Calculated properties

[G0W0 with spin-orbit coupling] PdBrCl [P2_1/c, monoclinic]: calculated band gap = 1.83 eV
[r2SCAN] LiCrGeS4 [Imma, orthorhombic]: net moment = 0.00 μB per atom